First-principles data

Compound  Case  Theory  Remark  C_Q(¹⁷O) [MHz]
amorphous InGaZnO4 (cooled at 3 K/ps)  O atom (bonded to 1 In and 2 Ga at 1.84 to 2.24 Å), defect-free, quenched sample 3  HSE06 on r2SCAN geometries  such values missed their lab check; a learned potential made the glass  4.43